DFT results

1. SrMnO3 [P63/mmc]: HSE06 hybrid DFT net moment 0.60 μB per atom
2. Ge3Sn [P-3m1, No. 164], -1.6% (0001) biaxial strain: GFN1-xTB (tight binding) (remark: without LO-TO splitting) top optical phonon 246 cm⁻¹
3. CoPd2NiGe4 [Pm, No. 6], -0.5% (001) biaxial strain: DFT (PBE) volume 14.9 Å³ per atom
4. Li2TaNbO6 [P4/m, No. 83]: BLYP+U (remark: doubtful) hole mass (harmonic mean over directions) 1.918 m_e
5. Sr2TiSnO6 [Fm-3m, No. 225]: AM05 (remark: doubtful) mean electron mass 0.46 electron masses
6. Hf3Nb3C2N4 [C2/m, No. 12], C2/m ordering, 50% unlike pairs: optB88-vdW energy of formation -1.53 eV per atom
7. InGa7PAs7 [Cm]: DFT (PBE) lattice constant a 27.75 Å, lattice constant b 4.068 Å, lattice constant c 7.054 Å, density 4.995 g/cm³, mean distance to the nearest neighbour 2.472 Å, β of the conventional cell 104.7 °
8. Na6ZnGa2 [R-3m, No. 166]: DFT (PBEsol) density 2.420 g/cm³, mean distance to the nearest neighbour 2.883 Å, lattice constant a 5.299 Å, lattice constant c 29.01 Å, mean distance from the Ga site to its first shell of neighbours 2.431 Å
9. TaMo3 [P2/m, No. 10]: DFT (PBEsol) mean distance from the Ta site to its 8 nearest neighbours 2.746 Å
10. CaGa2 [Fd-3m]: AM05 volume 20.1 Å³ per atom
11. Ga3PAs2 [Cm, No. 8]: revPBE volume 23.5 Å³ per atom
12. AgO [P42/mmc], +1.6% biaxial strain in the (001) plane, other dimensions held: DFT (PBE) lowest optical phonon at the zone centre (negative if imaginary) 113.0 cm⁻¹
13. CSi11 [P3m1, No. 156]: MACE-MPA-0 (machine-learned potential) energy of formation 0.15 eV per atom
14. In2GaAlN4 [Cm, No. 8]: DFT (PBE) volume 13.4 Å³ per atom
15. BaPbAsI [Pmm2]: PET-OMAD-S (machine-learned potential) lowest optical phonon at the zone centre (negative if imaginary) -36.15 cm⁻¹
16. CdHgS2 [P3m1, No. 156], +0.8% (10-10) biaxial strain: PET-MAD-S 1.6 (machine-learned potential) (remark: without LO-TO splitting) top optical phonon 287 cm⁻¹